{"compound": "rhombohedral MgAlAsSe", "space_group": "R3m", "method": "PET-OMat-S (machine-learned potential)", "enthalpy of formation [eV atom⁻¹]": -0.82}
{"compound": "YNaO2", "space_group": "P63/mmc", "method": "GGA-PBEsol", "enthalpy of formation [eV atom⁻¹]": -2.70}
{"compound": "orthorhombic Hf2TiNi4Ge4", "space_group": "Immm", "method": "r²SCAN", "enthalpy of formation [eV atom⁻¹]": -0.66}
{"compound": "orthorhombic Zr2NiPt", "space_group": "Pmc21", "method": "LDA", "remark": "doubtful: it includes the strain energy of another functional's geometry", "enthalpy of formation [eV atom⁻¹]": -0.77}
{"compound": "cubic NbPtCu4", "space_group": "F-43m", "method": "PET-MAD-S 1.6 (machine-learned potential)", "enthalpy of formation [eV atom⁻¹]": -0.24}
{"compound": "cubic In4SnTe4", "space_group": "Pa-3", "method": "r2SCAN+D3(BJ)-ATM", "enthalpy of formation [eV atom⁻¹]": -0.38}
{"compound": "CsCoS2", "space_group": "R3m", "method": "MACE-MPA-0 (machine-learned potential)", "enthalpy of formation [eV atom⁻¹]": -0.47}
{"compound": "trigonal Zr2NbSe2Te4", "space_group": "P3m1", "method": "HSE06+D3(BJ)", "remark": "doubtful: it includes the strain energy of another functional's geometry", "enthalpy of formation [eV atom⁻¹]": -0.99}
{"compound": "trigonal Ta3Mn5Co3Zn", "space_group": "P3m1", "method": "HSE06", "remark": "doubtful: it includes the strain energy of another functional's geometry", "enthalpy of formation [eV atom⁻¹]": 0.55}
{"compound": "ScVIr6", "space_group": "P4/mmm", "method": "r²SCAN", "enthalpy of formation [eV atom⁻¹]": -0.62}
{"compound": "monoclinic Mg2PbZnTe4", "space_group": "Cm", "method": "vdW-DF-cx", "remark": "doubtful: this method may have relaxed the cell to another structure than the given one", "enthalpy of formation [eV atom⁻¹]": -0.53}
{"compound": "monoclinic MgHgSe2", "space_group": "C2/c", "method": "HSE06", "remark": "doubtful: it includes the strain energy of another functional's geometry", "enthalpy of formation [eV atom⁻¹]": -0.78}
{"compound": "orthorhombic Ga2B2NAs3", "space_group": "Amm2", "method": "GGA-PBEsol", "enthalpy of formation [eV atom⁻¹]": 0.16}
{"compound": "tetragonal Co7Ru", "space_group": "I4/mmm", "method": "r²SCAN", "enthalpy of formation [eV atom⁻¹]": 0.02}
{"compound": "ScPt2Au", "space_group": "P4/mmm", "method": "LAK", "enthalpy of formation [eV atom⁻¹]": -0.92}
{"compound": "tetragonal Cs2CuF4", "space_group": "I4/mmm", "method": "vdW-DF", "enthalpy of formation [eV atom⁻¹]": -2.60}
{"compound": "tetragonal zirconium digermanide", "space_group": "I4/mmm", "method": "RPA@r2SCAN", "enthalpy of formation [eV atom⁻¹]": -0.31}
{"compound": "La2PdZnAs2O2", "space_group": "P-4m2", "method": "r²SCAN", "enthalpy of formation [eV atom⁻¹]": -2.07}
{"compound": "orthorhombic Cd3STe2", "space_group": "Imm2", "method": "GGA-PBEsol", "enthalpy of formation [eV atom⁻¹]": -0.44}
{"compound": "Ti2WCo3AlGe2", "space_group": "Pm", "method": "GGA-PBEsol", "enthalpy of formation [eV atom⁻¹]": -0.38}
{"compound": "YTiGe", "space_group": "I4/mmm", "method": "r²SCAN", "enthalpy of formation [eV atom⁻¹]": -0.83}
{"compound": "cubic UTi2", "space_group": "Fd-3m", "method": "r²SCAN", "enthalpy of formation [eV atom⁻¹]": 0.39}
{"compound": "orthorhombic Li2CdGeSe2Te2", "space_group": "Fmm2", "method": "GGA-PBEsol", "enthalpy of formation [eV atom⁻¹]": -0.58}
{"compound": "tetragonal SrCu2O4", "space_group": "I41/a", "method": "GGA-PBEsol", "enthalpy of formation [eV atom⁻¹]": -1.36}
{"compound": "Mg3Sn2S2Te3", "space_group": "R3m", "method": "r²SCAN", "enthalpy of formation [eV atom⁻¹]": -0.79}
{"compound": "monoclinic Ge2SnTe4", "space_group": "C2/m", "method": "HSE06", "remark": "doubtful: it includes the strain energy of another functional's geometry", "enthalpy of formation [eV atom⁻¹]": -0.06}
{"compound": "Pt5NiZn4", "space_group": "P4/mmm", "method": "GGA-PBEsol", "enthalpy of formation [eV atom⁻¹]": -0.42}
{"compound": "trigonal ZrPt2S3Se3", "space_group": "P3m1", "method": "HSE06+D3(BJ)", "remark": "doubtful: it includes the strain energy of another functional's geometry", "enthalpy of formation [eV atom⁻¹]": -0.82}
{"compound": "Ir2Co5", "space_group": "R-3m", "method": "r²SCAN", "remark": "doubtful: it includes the strain energy of another functional's geometry", "enthalpy of formation [eV atom⁻¹]": 0.06}
{"compound": "TaRh2", "space_group": "I41/amd", "method": "OFR2", "remark": "doubtful: it includes the strain energy of another functional's geometry", "enthalpy of formation [eV atom⁻¹]": -0.58}
{"compound": "hexagonal RbKNaSb", "space_group": "P63mc", "method": "rSCAN", "enthalpy of formation [eV atom⁻¹]": -0.54}
{"compound": "Hf2Se5S", "space_group": "Pm", "method": "rev-vdW-DF2", "enthalpy of formation [eV atom⁻¹]": -1.08}